We ran r2SCAN meta-GGA on RuLaBN (space group P4/nmm, tetragonal) and found that its optical reflectivity R at 450 nm is 42 %, its optical reflectivity R at 550 nm is 48 %, its optical reflectivity R at 633 nm is 58 % and its optical reflectivity R at 650 nm is 59 %.
We ran r2SCAN meta-GGA on MoAcN3 (space group C2/c, monoclinic) and found that its distance to the convex hull is 17 meV/atom, its cohesive energy of the solid is 5.78 eV per atom, its theoretical density is 6.96 g/cm^3 and its formation energy E_f calculated with spin–orbit coupling (SOC) is -1.069 eV per atom.
We ran r2SCAN+rVV10 on LiTlHPO3 (space group C2) and found that its in-plane electron effective mass is 1.6 m_e, its electron effective mass for density of states calculations is 4.6 m_e, its electron effective density of states (Nc) at 300 K is 2.5e+20 cm⁻³, its E_CB2 − E_CB1 is 0.32 eV, its effective mass (holes) is 2.5 m_e and its in-plane effective mass of holes is 1.9 m_e.
We ran r2SCAN meta-GGA on Pt4RhTi (space group C2/m, monoclinic) and found that its Pt–Pt nearest-neighbor distance is 2.73 Å, its nearest-neighbour Rh–Pt distance is 2.74 Å and its nearest-neighbour Ti–Pt distance is 2.74 Å.
When SnGa2Zn2 (space group I4/mmm, tetragonal) is calculated with r2SCAN meta-GGA, the cell volume per atom is 18.8 A^3/atom.
We ran r2SCAN meta-GGA on PuK4O5 (space group P-1, triclinic) and found that its distance to the convex hull is 6 meV/atom, its cohesive energy of the solid is 4.28 eV per atom, its theoretical density is 4.51 g/cm^3 and its formation energy E_f calculated with spin–orbit coupling (SOC) is -2.246 eV per atom.
When CoLiSe2 (space group P-3m1, trigonal) is calculated with r2SCAN meta-GGA, the ⟨q_Bader⟩(Li) is 0.89 e, the ⟨q_Bader⟩(Co) is 0.62 e and the ⟨q_Bader⟩(Se) is -0.76 e.
When HoTb2Tl3S6 (space group C2/m, monoclinic) is calculated with r2SCAN+rVV10, the 6s-projected electron count per Tl site in the occupied bands is 1.9, the Tl 6s-band center vs. VBM (occupied states) is -4.61 eV, the 6p-projected electron count per Tl site in the occupied bands is 0.9, the 5d-projected electron count per Tb site in the occupied bands is 1.8, the 5d-projected electron count per Ho site in the occupied bands is 1.8 and the 3p-projected electron count per S site in the occupied bands is 4.7.
We ran HSE06 hybrid DFT on Y2CoAuC (space group P4/mmm) and found that its theoretical E_gap is 0.00 eV.
We ran r2SCAN meta-GGA on Rb3Bi(AsO4)2 (space group P-3m1) and found that its electron effective mass in the ab plane is 0.33 m_e and its c-axis electron effective mass is 2.2 m_e.
When Ba3WN4 (space group Pmn21) is calculated with r2SCAN shifted to the HSE06 gap, the theoretical blueshift of the absorption onset from the bandgap is 0.58 eV, the E_onset (direct absorption, α = 10/μm) is 3.40 eV, the absorption coefficient at 589 nm from direct transitions is 0.00 per μm and the ideal solar cell efficiency for a 0.5 μm thick absorber with direct absorption only is 3.2 %.
When Cd2AgK3F9 (space group P-3m1, trigonal) is calculated with r2SCAN meta-GGA, the average Bader volume of K is 21.2 Å^3, the average Bader volume of Ag is 14.5 Å^3, the average Bader volume of Cd is 13.5 Å^3 and the average Bader volume of F is 16.2 Å^3.
We ran r2SCAN+rVV10 on C13H9CoN5O5 (space group C2/c, monoclinic) and found that its cell volume per atom is 9.4 A^3/atom.
When InTl2SbBr6 (space group R3, rhombohedral) is calculated with r2SCAN+rVV10, the 6s-projected electron count per Tl site in the occupied bands is 2.0, the Tl 6s-band center vs. VBM (occupied states) is -4.58 eV, the 6p-projected electron count per Tl site in the occupied bands is 0.8, the 5s-projected electron count per In site in the occupied bands is 1.8, the In 5s-band center vs. VBM (occupied states) is -2.70 eV and the 5p-projected electron count per In site in the occupied bands is 1.0.
We ran r2SCAN meta-GGA on HgMgNaF5 (space group C2/c, monoclinic) and found that its Mg quadrupolar coupling constant C_Q (absolute value) is 3.34 MHz and its highest ν_NQR(Mg) is 0.950 MHz.
We ran r2SCAN+U on Fe4La3CaO12 (space group Pm, monoclinic) and found that its shear modulus is 80.4 GPa, its elastic modulus is 209 GPa, its ν is 0.30, its theoretical density is 6.10 g/cm^3, its B is 172 GPa and its A_U is 0.14.